Calculated properties

Formula, System, Method, Remark, Bader effective charge of hafnium in the ground state [e], "Bader charge on core-ionised Hf, counting the hole's positive charge [e]"
non-crystalline HfO2 carrying 6.7 OH per nm² of surface, "surface Hf atom (bonded to 6 O, and to N of the adsorbate; 3.1 Å below the adsorbate-free surface's top heavy atom) beside the adsorbed product of the step O-H* + O-Hf(C5H5)(NMe2)2* → (O)2Hf(C5H5)(NMe2)* + HNMe2 (earlier: HfCp(NMe2)3 binds at O-H and loses NMe2 as HNMe2), coverage 0.84 per nm²", r²SCAN on r²SCAN+rVV10 geometries, "one small patch, and a learned potential made the glass; the product may have lower forms", 2.65, 2.77